Computed values

compound; system; theory; remark; result
the reaction CH3CH2I* → CH3CHI* + H* on Ru(0001) precovered with 1.9 chd per nm²; 1.59 nm² cell, chd: 1,3-cyclohexadiene; RPBE//rev-vdW-DF2; "any barrier to entering the layer is left out; only an estimate, as no saddle converged; further bonds break past the saddle; the top lies below the separated reactants or products"; apparent activation barrier, referenced to the gas-phase reactant 0.75 eV
the reaction MoH2Cp2* → MoH2(cyclo[CCHCHCHCH])(Cp)* + H* on Mo(321) precovered with 6.6 CO per nm²; 1.67 nm² cell; r2SCAN+rVV10//rev-vdW-DF2; "the same calculation in rev-vdW-DF2 missed its lab check on clean surfaces' barriers; the barrier may be too low, as DFT didn't follow the whole path; DFT didn't follow the whole path"; apparent activation barrier, referenced to the gas-phase reactant -3.25 eV
the reaction IrCl(CO)3* → Ir(CO)3* + Cl* on Ir(111) precovered with 3.9 C2H5 per nm²; 1.03 nm² cell; r2SCAN+rVV10//rev-vdW-DF2; "the same calculation in rev-vdW-DF2 missed its lab check on clean surfaces' barriers; the saddle has no imaginary mode on a rigid slab"; "apparent activation barrier, referenced to the gas-phase reactant -2.90 eV; ETS(covered) − ETS(clean), both relative to the gas phase 0.86 eV"
the reaction Rh(MeCp)(chd)* → Rh(chd)* + (MeCp)* on Rh(211) precovered with 11.2 H per nm²; 1.78 nm² cell, chd: 1,3-cyclohexadiene; RPBE//rev-vdW-DF2; the top lies below the separated reactants or products; apparent activation barrier, referenced to the gas-phase reactant 0.79 eV